Computed values

| crystal | symmetry | theory | result |
|---|---|---|---|
| LaSc2Al3 | P4/mmm | DFT (r2SCAN) | states at the Fermi level 0.52 per eV per atom |
| YRuRhP2 (yttrium ruthenium rhodium phosphide) | I-4m2, No. 119 | DFT (r2SCAN) | field gradient Vzz (Rh) -0.33 ×10²¹ V/m²; field gradient's asymmetry (Rh) 0.00; field gradient Vzz (P) 4.01 ×10²¹ V/m²; field gradient's asymmetry (P) 0.31 |
| SrPt4Si4 (strontium platinum silicide) | I4/m, No. 87 | DFT (r2SCAN) | states at the Fermi level per eV per atom of its element (Sr 4d) 0.45; states at the Fermi level per eV per atom of its element (Pt 5d) 0.074; states at the Fermi level per eV per atom of its element (Si 3p) 0.14 |
| Rh2AuZn3 | P4/mmm | DFT (r2SCAN) | formation energy -0.4 eV/atom |
| K2EuIO6 | Fm-3m | DFT (r2SCAN) | mean Bader basin volume (K) 17.4 Å³; mean Bader basin volume (Eu) 14.9 Å³; mean Bader basin volume (I) 8.2 Å³; mean Bader basin volume (O) 14.4 Å³ |
| ordered PbTe0.8S0.2 | R-3m, No. 166 | r2SCAN+rVV10 shifted to the HSE06 gap | refractive index at 589 nm (across c) 7.14; refractive index at 589 nm (along c) 7.38 |
| Zr2S3 (zirconium sulfide) | R-3, No. 148 | DFT (r2SCAN) | bulk modulus 80 GPa |
| La-Ir-Al compound La2IrAl3 | P63/mmc, No. 194 | DFT (r2SCAN) | permittivity at 633 nm (ε1) 5.9; permittivity at 633 nm (ε2) 32 |
| Y-Sc-Ir compound YSc3Ir2 | Pmc21, No. 26 | DFT (r2SCAN) | volume 21 Å³/atom |
| Cs2LiPdF6 (cesium lithium palladium fluoride) | C2/m, No. 12 | r2SCAN shifted to the HSE06 gap | refractive index at 589 nm (along b) 1.59; refractive index at 589 nm (at 11° from a) 1.61; refractive index at 589 nm (at 11° from c) 1.65 |
| C18H10N2SSe | Pmn21 | DFT (r2SCAN) | r2SCAN gap without the coupling 2.24 eV |
| Sc4Mo2Ga3C3 | C2/c | DFT (r2SCAN) | nearest neighbours (Mo–C) 2.07 Å; nearest neighbours (Sc–C) 2.27 Å; nearest neighbours (Ga–Ga) 2.62 Å |
| Tm2Co3Ga9 | Cmcm | DFT (r2SCAN) | nearest neighbours (Co–Ga) 2.46 Å; nearest neighbours (Tm–Ga) 2.93 Å |
| Cs3Al2P3 (cesium aluminum phosphide) | P21/m, No. 11 | r2SCAN+rVV10 | mean Bader basin volume (Cs) 35.4 Å³; mean Bader basin volume (Al) 6.6 Å³; mean Bader basin volume (P) 38.2 Å³ |
| Zr4CuAs (zirconium copper arsenide) | P4/mcc, No. 124 | DFT (r2SCAN) | plasma frequency 2.85 eV; rms Fermi velocity 2.85 ×10⁵ m/s; resistivity times mean free path 18.8 ×10⁻¹⁶ Ω m²; lowest plasma frequency 2.44 eV; highest plasma frequency 3.53 eV; resistivity times mean free path along best axis 13.4 ×10⁻¹⁶ Ω m² |
| ScSeS | P21 | DFT (r2SCAN) | nearest neighbours (Sc–S) 2.51 Å; nearest neighbours (Se–Se) 2.59 Å |
| Y3AsTe2 | P-3m1, No. 164 | r2SCAN+rVV10 | states at the Fermi level 0.43 per eV per atom |
| ThZn4 | I4/mmm | DFT (r2SCAN) | plasma frequency 5.17 eV; rms Fermi velocity 6.72 ×10⁵ m/s; resistivity times mean free path 12.8 ×10⁻¹⁶ Ω m²; lowest plasma frequency 5.16 eV; highest plasma frequency 5.20 eV; resistivity times mean free path along best axis 12.3 ×10⁻¹⁶ Ω m² |
| Mn2AlO6 (manganese aluminum oxide) | P-31m, No. 162 | r2SCAN+U | wavelength (dip in reflectance) 620 nm; reflectance (dip in reflectance) 17 % |
| Ru-Pd-Al compound Ru4PdAl5 | P4/mmm, No. 123 | DFT (r2SCAN) | absorption of a small sphere in water (400 to 700 nm) 23 μm²/μm³; absorption of a small sphere in water (700 to 1350 nm) 7.6 μm²/μm³ |
| rhombohedral Cr2Se3 | R-3, No. 148 | DFT (r2SCAN) | elastic constant (C15) -2.3 GPa |
| Pd-Cu-Sn compound Pd2CuSn | Pmmn, No. 59 | DFT (r2SCAN) | absorption of a small sphere in water (400 to 700 nm) 27 μm²/μm³; absorption of a small sphere in water (700 to 1350 nm) 5.6 μm²/μm³ |
| Ti-Pt-Zn compound Ti3Pt2Zn | Pmma, No. 51 | DFT (r2SCAN) | formation energy -0.8 eV/atom |
| Ag2VSe4 (silver vanadium selenide) | P-42m, No. 111 | r2SCAN+rVV10 | interband ε2 (0.5 eV) 9.3; interband ε2 (0.75 eV) 2.2; interband ε2 (1 eV) 1.3; interband ε2 (1.25 eV) 0.38; interband ε2 (1.5 eV) 1.4; interband ε2 (2 eV) 6.3 |
| Na2CeNpBr8 (sodium cerium neptunium bromide) | P-1, No. 2 | hybrid DFT (HSE06) | sizes of the largest moments within atomic spheres (Np) 3.76 μB; sizes of the largest moments within atomic spheres (Ce) 0.99 μB |
| V4AlC2 (vanadium aluminum carbide) | Cmcm, No. 63 | DFT (r2SCAN) | calculated band gap 0.0 eV |
| Zr2TiNi3PdAs4 | Pm | DFT (r2SCAN) | resistivity times mean free path along worst axis 192 ×10⁻¹⁶ Ω m² |
| Ca2Co2AlC (calcium cobalt aluminum carbide) | Immm, No. 71 | DFT (r2SCAN) | field gradient Vzz (C) -3.79 ×10²¹ V/m²; field gradient's asymmetry (C) 0.02 |
| KPb2Br5 (potassium lead bromide) | I4/mcm, No. 140 | r2SCAN + SOC | valence spin splitting 0.00 meV; valence spin splitting coefficient α 0.00 eV Å; conduction spin splitting 0.00 meV; conduction spin splitting coefficient α 0.00 eV Å |
| C3H8AgN5S3 | C2/c, No. 15 | r2SCAN+rVV10 | nearest neighbours (N–H) 1.01 Å; nearest neighbours (C–N) 1.18 Å; nearest neighbours (C–S) 1.65 Å; nearest neighbours (Ag–S) 2.46 Å |
| Zr6Ni20P13 | P-6 | DFT (r2SCAN) | calculated band gap 0.0 eV |
| Ca2PBr | R-3m | r2SCAN+rVV10 shifted to the HSE06 gap | calculated onset above band gap 0.35 eV; onset of direct absorption at 10 per μm 2.94 eV; direct absorption at 589 nm 0.00 per μm; efficiency of an ideal solar cell 0.5 μm thick by direct absorption 8.1 % |